- interstitial H in amorphous InGaZnO4 of low density (5.24 g/cm³), 168-atom sample no. 3: r²SCAN (remark: a learned potential made the glass; not checked against measurements) mean energy over all O sites relative to the most stable form found, charge +1 0.94 eV, standard deviation of the energy over all O sites, charge +1 0.44 eV